* HgCd2F6 (space group Immm), interstitial H: the study of a defect in HSE06 (with r²SCAN+rVV10's lattice and size correction) E_f(H_i⁺, EF = E_VBM) from HSE06 referenced to H2(g) -2.35 eV